HSE06 run on monoclinic hafnia (space group No. 14), point defect Ta_Hf, net spin 0 μB at charge +1 and 1 μB at charge 0 finished: donor level (+/0) above Ev = 4.58 eV, donor level (+/0) below Ec = 1.14 eV
HSE06 run on IGZO (space group No. 10), nearest-neighbor v_O–Zn_Ga pair, with its cations ordered, on the O site with 2 Ga + 2 Zn neighbours at a mean 1.99 Å, net spin 1 μB at charge 0 and 0 μB at charge -1 (remark: one charge is never the lowest (negative U)) finished: acceptor level (0/-) above Ev = 2.86 eV, acceptor level (0/-) below Ec = 0.16 eV
r2SCAN+rVV10 run on vacancy of B beside an adatom of H in free-standing monolayer h-BN (remark: an unsure charge correction; such values missed their lab check) finished: double acceptor level (-/2-) above Ev = 5.24 eV, ε(-1/-2) vs. vacuum = -0.80 eV
DD-r2SCAN run on CuAu-I ordered As2GaIn, point defect Ru_Ga, an ordered alloy, in its lowest form at each charge (remark: not checked against measurements) finished: donor level (+/0) above Ev = 0.55 eV, linear pressure coefficient of ε(+1/0) − E_VBM = -7 meV/GPa, pressure coefficient of the depth of the (+1/0) charge transition level below the conduction band edge = 106 meV/GPa
r2SCAN with HSE06 band edges run on ferroelectric LiNbO3 (space group R3c), interstitial Ru (remark: a lower state may be missing; less sure for a partly filled d or f shell; an unsure finite-size correction; the carriers may be the host's own; a charge may not be stable; the host's gap is unsure; the guest may have taken a host atom's site) finished: transition level (6+/5+) above Ev = 0.71 eV, transition level (6+/5+) below Ec = 4.32 eV
r2SCAN with HSE06 band edges run on α-silicon nitride, point defect C_N, on the 2a site with 3 Si neighbours at a mean 1.73 Å (remark: the host's gap may be too narrow; this method missed its lab check) finished: donor level (+/0) above Ev = 1.29 eV, donor level (+/0) below Ec = 4.84 eV, acceptor level (0/-) above Ev = 2.74 eV, acceptor level (0/-) below Ec = 3.39 eV
dielectric-dependent range-separated hybrid r2SCAN run on free-standing puckered SnSe ML with Se at one Sn site (remark: depends on the cell's size; the same atoms are lower as another defect; one charge is never the lowest in HSE06 (negative U); such values missed their lab check) finished: acceptor level (0/-) above Ev = 0.92 eV, acceptor level (0/-) below Ec = 1.27 eV, ε(0/-1) vs. vacuum = -4.16 eV
G₀W₀@r2SCAN + r2SCAN relaxation energies run on rutile stannic oxide, point defect Rh_Sn (remark: less sure for a partly filled d or f shell; the host's gap may be too narrow; not converged with the cell's size; not checked against measurements) finished: acceptor level (0/-) above Ev = 2.60 eV